Simulation summary

Crystal; Space group; Case; Functional; Result; experiment
Hf3Ru2Ni; I4/mmm; I4/mmm order with 56% unlike pairs; r²SCAN; "ρ 13.30 g/cm3; mean distance to the closest neighbouring atom 2.755 angstrom; cell parameter a 4.529 angstrom; unit-cell edge length c 19.39 angstrom"; -
K2UO4; I4/mmm; -; HSE06; "ρ 5.078 g/cm3; mean distance to the closest neighbouring atom 2.209 angstrom; cell parameter a 4.346 angstrom; unit-cell edge length c 13.17 angstrom; mean first-shell distance at the K site 2.716 angstrom"; a = 4.335, c = 13.1 Å (K2MgF4 type)
Y3Pd2In7; R-3m; -; r²SCAN; "ρ 7.652 g/cm3; mean distance to the closest neighbouring atom 2.930 angstrom; cell parameter a 5.918 angstrom; unit-cell edge length c 27.54 angstrom; mean first-shell distance at the In site 2.917 angstrom"; -
Al6CoGe2; P-62m; P-62m-type order, 42% pairs of dissimilar atoms; r²SCAN; "ρ 4.138 g/cm3; mean distance to the closest neighbouring atom 2.474 angstrom; cell parameter a 6.597 angstrom; unit-cell edge length c 7.797 angstrom"; -
tin ditelluride (SnTe2); P63mc; -; r2SCAN+rVV10; "ρ 6.515 g/cm3; mean distance to the closest neighbouring atom 2.971 angstrom; cell parameter a 4.162 angstrom; unit-cell edge length c 12.71 angstrom; average of the 6 shortest interatomic distances from the Sn site 2.974 angstrom"; -
CH7In3O; P-1; -; rVV10; "ρ 3.264 g/cm3; mean distance to the closest neighbouring atom 1.661 angstrom; cell parameter a 5.592 angstrom; b 8.130 angstrom; unit-cell edge length c 9.350 angstrom; mean first-shell distance at the In site 1.805 angstrom"; -
Mo3NbTi2; R-3m; -; r²SCAN; "ρ 7.655 g/cm3; mean distance to the closest neighbouring atom 2.772 angstrom; cell parameter a 5.228 angstrom; unit-cell edge length c 13.10 angstrom; average of the 16 shortest interatomic distances from the Ti site 3.123 angstrom"; -
AlCo3Mn2; P-3m1; -; PBEsol; "ρ 7.821 g/cm3; mean distance to the closest neighbouring atom 2.419 angstrom; cell parameter a 3.972 angstrom; unit-cell edge length c 9.748 angstrom; average of the 8 shortest interatomic distances from the Al site 2.442 angstrom"; -
CdPb3SnTe5; R3m; R3m-type order, 21% pairs of dissimilar atoms; r²SCAN; "ρ 7.520 g/cm3; mean distance to the closest neighbouring atom 3.182 angstrom; cell parameter a 4.536 angstrom; unit-cell edge length c 110.8 angstrom"; -
elpasolite cesium sodium scandium chloride; -; -; PBEsol; "ρ 3.209 g/cm3; mean distance to the closest neighbouring atom 2.742 angstrom; cell parameter a 10.42 angstrom; average of the 6 shortest interatomic distances from the Sc site 2.473 angstrom"; a = 10.488 Å (elpasolite (cubic K2NaAlF6 type), powder X-ray diffraction)
Al3CoCu2; P4/mmm; -; r²SCAN; "ρ 5.962 g/cm3; mean distance to the closest neighbouring atom 2.507 angstrom; cell parameter a 2.900 angstrom; unit-cell edge length c 8.840 angstrom; average of the 14 shortest interatomic distances from the Co site 2.645 angstrom"; -
Ag3Pd5; Cm; -; r²SCAN; "ρ 11.29 g/cm3; mean distance to the closest neighbouring atom 2.785 angstrom; cell parameter a 19.07 angstrom; b 2.790 angstrom; unit-cell edge length c 4.887 angstrom; conventional unit cell angle β 104.6 °"; -
Cu4TiPbS4Se2; Cm; -; r²SCAN; "ρ 5.302 g/cm3; mean distance to the closest neighbouring atom 2.320 angstrom; cell parameter a 6.758 angstrom; b 11.62 angstrom; unit-cell edge length c 6.698 angstrom; conventional unit cell angle β 108.6 °"; -
Nb5W4Co; P4/mmm; -; r²SCAN; "ρ 12.79 g/cm3; mean distance to the closest neighbouring atom 2.759 angstrom; cell parameter a 3.211 angstrom; unit-cell edge length c 15.86 angstrom; mean first-shell distance at the W site 2.896 angstrom"; -
In2Sc6SnZn6; C2/m; -; r²SCAN; "ρ 5.811 g/cm3; mean distance to the closest neighbouring atom 2.700 angstrom; cell parameter a 7.868 angstrom; b 13.61 angstrom; unit-cell edge length c 5.409 angstrom; conventional unit cell angle β 94.37 °"; -
NbW5; C2/m; -; r²SCAN; "ρ 17.30 g/cm3; mean distance to the closest neighbouring atom 2.743 angstrom; cell parameter a 10.09 angstrom; b 3.185 angstrom; unit-cell edge length c 6.374 angstrom; conventional unit cell angle β 108.4 °"; -